DFT results

| compound | space group | system | functional | remark | absolute Seebeck coefficient S(T = 300 K) at doping level N = 1e+18 cm⁻³ [μV K⁻¹] | absolute Seebeck coefficient S(T = 300 K) at doping level N = 1e+19 cm⁻³ [μV K⁻¹] | absolute Seebeck coefficient S(T = 300 K) at doping level N = 1e+20 cm⁻³ [μV K⁻¹] | absolute Seebeck coefficient S(T = 300 K) at doping level N = 1e+21 cm⁻³ [μV K⁻¹] |
|---|---|---|---|---|---|---|---|---|
| InAsF6 | R-3 | hole carriers | HSE06 with spin–orbit coupling | The holes are so heavy that they may hop rather than move in bands, which the calculation assumes | 793 | 594 | 396 | 198 |
| ilmenite sodium antimonate | - | hole carriers | r2SCAN with spin–orbit coupling | The holes are so heavy that they may hop rather than move in bands, which the calculation assumes | 820 | 621 | 423 | 227 |
| NaCdVO4 | Cmcm | electrons in the conduction band | HSE06 with spin–orbit coupling | - | -653 | -456 | -265 | -125 |
| SrRh2(P2O7)2 | P-1 | hole carriers | r2SCAN with spin–orbit coupling | - | 686 | 488 | 290 | 95 |
| perovskite neodymium scandate | - | electrons in the conduction band | r2SCAN with spin–orbit coupling | - | -642 | -445 | -254 | -109 |
| actinium oxychloride (AcOCl) | P4/nmm | hole carriers | r2SCAN with spin–orbit coupling | - | 804 | 606 | 407 | 210 |
| germanium monoxide (GeO) | Pbcm | electrons in the conduction band | r2SCAN with spin–orbit coupling | - | -530 | -333 | -152 | -47 |
| MgZn7O8 | P3m1 | holes | r2SCAN with spin–orbit coupling | - | 639 | 442 | 254 | 104 |